First-principles data

At the r²SCAN+U+rVV10 level, Tl₂AgCrCl₆ in C2/m, No. 12 shows a mean atomic volume of 24.5 Å3/atom.